Simulation summary

Within r2SCAN, ordered Ba0.5Ca0.5B6 in Fm-3m, No. 225 is found to have an absorption cross section per unit volume of a small sphere in water from 400 to 700 nm of 4.2 μm²/μm³ and an absorption cross section per unit volume of a small sphere in water from 700 to 1350 nm of 0.05 μm²/μm³.
TmMn2 in P63/mmc was studied in r2SCAN, where its absorption cross section per unit volume of a small sphere in water from 400 to 700 nm equals 19 μm²/μm³ and its absorption cross section per unit volume of a small sphere in water from 700 to 1350 nm equals 5.3 μm²/μm³.
KNi(CO3)2 in R-3, No. 148 was studied in r2SCAN+U, where its absorption cross section per unit volume of a small sphere in water from 400 to 700 nm equals 6.1 μm²/μm³ and its absorption cross section per unit volume of a small sphere in water from 700 to 1350 nm equals 6.4 μm²/μm³.
Within r2SCAN, Ca2Co2Rh3B4 in Fmmm is found to have an absorption cross section per unit volume of a small sphere in water from 400 to 700 nm of 18 μm²/μm³ and an absorption cross section per unit volume of a small sphere in water from 700 to 1350 nm of 5.4 μm²/μm³.
Ta3Zn in P4/mmm, No. 123 was studied in r2SCAN, where its absorption cross section per unit volume of a small sphere in water from 400 to 700 nm equals 13 μm²/μm³ and its absorption cross section per unit volume of a small sphere in water from 700 to 1350 nm equals 4.0 μm²/μm³.
V4W4Mo5 in C2/m, No. 12 was studied in r2SCAN, where its absorption cross section per unit volume of a small sphere in water from 400 to 700 nm equals 10 μm²/μm³ and its absorption cross section per unit volume of a small sphere in water from 700 to 1350 nm equals 3.9 μm²/μm³.
BaAg6Se4 in I4/mmm was studied in r2SCAN, where its absorption cross section per unit volume of a small sphere in water from 400 to 700 nm equals 9.5 μm²/μm³ and its absorption cross section per unit volume of a small sphere in water from 700 to 1350 nm equals 3.1 μm²/μm³.
Within r2SCAN, YMg3Zn in P2_1/m, No. 11 is found to have an absorption cross section per unit volume of a small sphere in water from 400 to 700 nm of 17 μm²/μm³ and an absorption cross section per unit volume of a small sphere in water from 700 to 1350 nm of 4.9 μm²/μm³.
Ni3Pt in Pmm2 was studied in r2SCAN, where its absorption cross section per unit volume of a small sphere in water from 400 to 700 nm equals 14 μm²/μm³ and its absorption cross section per unit volume of a small sphere in water from 700 to 1350 nm equals 3.2 μm²/μm³.
LaSnTe in I4/mmm, No. 139 was studied in r2SCAN+rVV10, where its absorption cross section per unit volume of a small sphere in water from 400 to 700 nm equals 16 μm²/μm³ and its absorption cross section per unit volume of a small sphere in water from 700 to 1350 nm equals 8.2 μm²/μm³.
BaLaAu2 in P4/mmm, No. 123 was studied in r2SCAN, where its absorption cross section per unit volume of a small sphere in water from 400 to 700 nm equals 33 μm²/μm³ and its absorption cross section per unit volume of a small sphere in water from 700 to 1350 nm equals 8.6 μm²/μm³.
Within r2SCAN, Sc2CrRu5B2 in P4/mbm is found to have an absorption cross section per unit volume of a small sphere in water from 400 to 700 nm of 11 μm²/μm³ and an absorption cross section per unit volume of a small sphere in water from 700 to 1350 nm of 3.3 μm²/μm³.
Within r2SCAN, Sr2AgAu3 in Cm is found to have an absorption cross section per unit volume of a small sphere in water from 400 to 700 nm of 26 μm²/μm³ and an absorption cross section per unit volume of a small sphere in water from 700 to 1350 nm of 11 μm²/μm³.
Within r2SCAN, SrAg4Bi in F-43m, No. 216 is found to have an absorption cross section per unit volume of a small sphere in water from 400 to 700 nm of 15 μm²/μm³ and an absorption cross section per unit volume of a small sphere in water from 700 to 1350 nm of 3.1 μm²/μm³.
Within r2SCAN, Y5Rh2Cu in I4/mcm, No. 140 is found to have an absorption cross section per unit volume of a small sphere in water from 400 to 700 nm of 19 μm²/μm³ and an absorption cross section per unit volume of a small sphere in water from 700 to 1350 nm of 5.4 μm²/μm³.
Within r2SCAN, Sr2MgZn6 in P-3m1, No. 164 is found to have an absorption cross section per unit volume of a small sphere in water from 400 to 700 nm of 19 μm²/μm³ and an absorption cross section per unit volume of a small sphere in water from 700 to 1350 nm of 2.8 μm²/μm³.
ordered TiTa0.5Nb0.5 in P4/mmm, No. 123 was studied in r2SCAN, where its absorption cross section per unit volume of a small sphere in water from 400 to 700 nm equals 16 μm²/μm³ and its absorption cross section per unit volume of a small sphere in water from 700 to 1350 nm equals 4.6 μm²/μm³.
Within r2SCAN, ScZrGa in I4mm, No. 107 is found to have an absorption cross section per unit volume of a small sphere in water from 400 to 700 nm of 14 μm²/μm³ and an absorption cross section per unit volume of a small sphere in water from 700 to 1350 nm of 4.9 μm²/μm³.
Within r2SCAN, MoCrGaC in P-6m2 is found to have an absorption cross section per unit volume of a small sphere in water from 400 to 700 nm of 12 μm²/μm³ and an absorption cross section per unit volume of a small sphere in water from 700 to 1350 nm of 4.8 μm²/μm³.
ScTi3N4 in Cmmm, No. 65 was studied in r2SCAN, where its absorption cross section per unit volume of a small sphere in water from 400 to 700 nm equals 39 μm²/μm³ and its absorption cross section per unit volume of a small sphere in water from 700 to 1350 nm equals 3.4 μm²/μm³.
Within r2SCAN, Y2Ir4Ga3Sn in P-4m2, No. 115 is found to have an absorption cross section per unit volume of a small sphere in water from 400 to 700 nm of 16 μm²/μm³ and an absorption cross section per unit volume of a small sphere in water from 700 to 1350 nm of 5.8 μm²/μm³.
Mo2As3 in C2/m, No. 12 was studied in r2SCAN, where its absorption cross section per unit volume of a small sphere in water from 400 to 700 nm equals 8.7 μm²/μm³ and its absorption cross section per unit volume of a small sphere in water from 700 to 1350 nm equals 4.5 μm²/μm³.
Nd2MgNi2 in P4/mbm, No. 127 was studied in r2SCAN, where its absorption cross section per unit volume of a small sphere in water from 400 to 700 nm equals 16 μm²/μm³ and its absorption cross section per unit volume of a small sphere in water from 700 to 1350 nm equals 4.5 μm²/μm³.
Within r2SCAN, PdPt5Zn2 in Pbam, No. 55 is found to have an absorption cross section per unit volume of a small sphere in water from 400 to 700 nm of 15 μm²/μm³ and an absorption cross section per unit volume of a small sphere in water from 700 to 1350 nm of 3.8 μm²/μm³.
Pd2PtAu9 in P4/mmm, No. 123 was studied in r2SCAN, where its absorption cross section per unit volume of a small sphere in water from 400 to 700 nm equals 19 μm²/μm³ and its absorption cross section per unit volume of a small sphere in water from 700 to 1350 nm equals 5.5 μm²/μm³.
LaNi4As2 in R-3m, No. 166 was studied in r2SCAN, where its absorption cross section per unit volume of a small sphere in water from 400 to 700 nm equals 21 μm²/μm³ and its absorption cross section per unit volume of a small sphere in water from 700 to 1350 nm equals 7.1 μm²/μm³.
Within r2SCAN, Y3Ru2Ge3 in Cmcm, No. 63 is found to have an absorption cross section per unit volume of a small sphere in water from 400 to 700 nm of 14 μm²/μm³ and an absorption cross section per unit volume of a small sphere in water from 700 to 1350 nm of 5.5 μm²/μm³.
Mg4HfPt15 in P4/mmm, No. 123 was studied in r2SCAN, where its absorption cross section per unit volume of a small sphere in water from 400 to 700 nm equals 12 μm²/μm³ and its absorption cross section per unit volume of a small sphere in water from 700 to 1350 nm equals 4.7 μm²/μm³.
Ca2ZnSi3 in Imm2, No. 44 was studied in r2SCAN, where its absorption cross section per unit volume of a small sphere in water from 400 to 700 nm equals 15 μm²/μm³ and its absorption cross section per unit volume of a small sphere in water from 700 to 1350 nm equals 9.2 μm²/μm³.
TiZnGaAl in Pmmm, No. 47 was studied in r2SCAN, where its absorption cross section per unit volume of a small sphere in water from 400 to 700 nm equals 12 μm²/μm³ and its absorption cross section per unit volume of a small sphere in water from 700 to 1350 nm equals 6.3 μm²/μm³.
ZrGaSn in Cmcm, No. 63 was studied in r2SCAN, where its absorption cross section per unit volume of a small sphere in water from 400 to 700 nm equals 11 μm²/μm³ and its absorption cross section per unit volume of a small sphere in water from 700 to 1350 nm equals 4.9 μm²/μm³.
MnSn in P6/mmm was studied in r2SCAN, where its absorption cross section per unit volume of a small sphere in water from 400 to 700 nm equals 16 μm²/μm³ and its absorption cross section per unit volume of a small sphere in water from 700 to 1350 nm equals 4.7 μm²/μm³.